We ran DFT (r2SCAN) on an In atom (bonded to 6 O; 3.89 Å from the defect) at an O vacancy (charge +2; the missing O was bonded to 4 In; nearest metals In at 1.8 Å, In at 2.3 Å, In at 2.5 Å, In at 2.8 Å and Ga at 3.5 Å) in amorphous In-Ga oxide (In:Ga = 2:1) (remark: not checked against measurements; a learned potential made the glass; includes a lasting rearrangement of the glass; without the cell's charged background, about 0.2 eV higher per unit of positive charge; with the core hole its sign may differ) and found that its initial-state In 1s core-level binding energy shift relative to the In average in the defect-free film is 0.18 eV and its initial-state In 1s core-level shift (CLS) from the same atom's binding energy in the pristine structure is -0.07 eV.
We ran DFT (r2SCAN) on an In atom (bonded to 4 O; to 5 O without the defect; 2.73 Å from the defect) at an O vacancy holding two H (charge +2; as one H on metal and a hydroxyl; the missing O was bonded to 2 In and 1 Ga; nearest metals Ga at 1.9 Å, In at 2.7 Å, Ga at 3.0 Å, Ga at 3.2 Å and In at 3.4 Å) in a-InGaO (In:Ga = 1:2) (remark: not checked against measurements; a learned potential made the glass; without the cell's charged background, about 0.2 eV higher per unit of positive charge; with the core hole its sign may differ) and found that its initial-state In 1s core-level binding energy shift relative to the In average in the defect-free film is 0.23 eV and its initial-state In 1s core-level shift (CLS) from the same atom's binding energy in the pristine structure is 0.39 eV.
We ran DFT (r2SCAN) on an In atom (neighbours O at 2.04, 2.15, 2.17, 2.19, 2.22 and 2.35 Å; nearest metal Ga at 2.99 Å) in a-InGaZnO (In:Ga:Zn = 1:4:1) (pristine, quenched model 6) (remark: not checked against measurements; a learned potential made the glass) and found that its initial-state In 1s core-level binding energy shift relative to the In average in the defect-free film is -0.34 eV.
When an In atom (bonded to 4 O; 3.59 Å from the defect) at an O vacancy holding one H (charge +1; as H on metal; the missing O was bonded to 3 In; nearest metals In at 2.1 Å, In at 2.2 Å, In at 2.6 Å, Ga at 2.7 Å and Ga at 3.2 Å) in a-InGaZnO (In:Ga:Zn = 2:1:3) is calculated with DFT (r2SCAN) (remark: not checked against measurements; a learned potential made the glass; without the cell's charged background, about 0.2 eV higher per unit of positive charge; with the core hole its sign may differ), the initial-state In 1s core-level binding energy shift relative to the In average in the defect-free film is 0.12 eV and the initial-state In 1s core-level shift (CLS) from the same atom's binding energy in the pristine structure is 0.05 eV.
When an In atom (neighbours O at 2.15, 2.18, 2.19 and 2.19 Å; H at 1.84 Å; nearest metal Zn at 2.86 Å; 1.84 Å from the defect) at an O vacancy holding one H (charge -1; as H on metal; the missing O was bonded to 4 In; nearest metals In at 1.7 Å, In at 2.4 Å, In at 2.4 Å, In at 2.8 Å and Zn at 3.4 Å) in a-InZnO (In:Zn = 5:1) is calculated with DFT (r2SCAN) (remark: not checked against measurements; a learned potential made the glass; metals trap two of the electrons, and in HSE06 such forms are almost never as stable as charge +1; without the cell's charged background, about 0.2 eV higher per unit of positive charge; with the core hole its sign may differ), the initial-state In 1s core-level binding energy shift relative to the In average in the defect-free film is 0.05 eV and the initial-state In 1s core-level shift (CLS) from the same atom's binding energy in the pristine structure is 0.04 eV.
We ran DFT (r2SCAN) on an In atom (bonded to 6 O; 3.97 Å from the defect) at an O vacancy (charge +2; the missing O was bonded to 2 In and 2 Ga; nearest metals Ga at 2.2 Å, In at 2.4 Å, In at 2.5 Å, Ga at 3.0 Å and Ga at 3.3 Å) in a-InGaZnO (In:Ga:Zn = 2:3:1) (remark: not checked against measurements; a learned potential made the glass; without the cell's charged background, about 0.2 eV higher per unit of positive charge; with the core hole its sign may differ) and found that its initial-state In 1s core-level binding energy shift relative to the In average in the defect-free film is -0.30 eV and its initial-state In 1s core-level shift (CLS) from the same atom's binding energy in the pristine structure is 0.07 eV.
We ran DFT (r2SCAN) on an In atom (bonded to 6 O; 3.36 Å from the defect) at an O vacancy holding two H (charge 0; as two H on metals; the missing O was bonded to 1 In and 2 Zn; nearest metals Zn at 2.0 Å, In at 2.0 Å, Zn at 2.3 Å, In at 3.2 Å and Ga at 3.5 Å) in a-InGaZnO (In:Ga:Zn = 3:1:2) (remark: not checked against measurements; a learned potential made the glass; with the core hole its sign may differ) and found that its initial-state In 1s core-level binding energy shift relative to the In average in the defect-free film is 0.19 eV and its initial-state In 1s core-level shift (CLS) from the same atom's binding energy in the pristine structure is -0.03 eV.
We ran DFT (r2SCAN) on an In atom (with a share of the trapped electrons; neighbours O at 2.11, 2.21, 2.27 and 2.52 Å; nearest metal In at 2.86 Å; 1.65 Å from the defect) at an O vacancy (charge 0; the missing O was bonded to 3 In and 1 Zn; nearest metals In at 1.6 Å, Zn at 1.8 Å, In at 2.0 Å, In at 2.9 Å and In at 3.7 Å) in a-InZnO (In:Zn = 2:1) (remark: not checked against measurements; a learned potential made the glass; includes a lasting rearrangement of the glass; with the core hole its sign may differ) and found that its initial-state In 1s core-level binding energy shift relative to the In average in the defect-free film is 0.72 eV and its initial-state In 1s core-level shift (CLS) from the same atom's binding energy in the pristine structure is 0.52 eV.